Simulation summary

cubic BN (F-43m) with Si/(Si+N) = 6.25% (5.3×10²¹ cm⁻³), ordered neutral dopants, r2SCAN lattice parameters of the pristine host, site symmetry -43m, spin-orbit coupling neglected; r²SCAN (remark: not checked against measurements; another form is close in energy, and other methods may prefer it; its carriers are neither clearly free nor bound; the valence band edge is ill-defined); calculated mean energy of the majority-spin impurity band in the gap (above the valence band edge): 1.29 eV; calculated bottom of the majority-spin impurity band in the gap (above the valence band edge): 0.87 eV; calculated top of the majority-spin impurity band in the gap (above the valence band edge): 1.85 eV; filling of the majority-spin impurity band in the gap: 100 %; share on Si of the majority-spin impurity band in the gap: 26 %; share on Si's neighbors of the majority-spin impurity band in the gap: 32 %